When BP (phase not stated) is measured, the formation enthalpy is -27.6 kcal/mol (298 K, crystalline, fluorine bomb calorimetry). With DFT (r2SCAN), we obtain for BP (P-6m2) a heat of formation of -0.09 eV atom⁻¹. Calculations on neodymium tantalum nitride (Nd3Ta2N6) (I4/mmm) with DFT (PBE) yield a heat of formation of -1.32 eV atom⁻¹.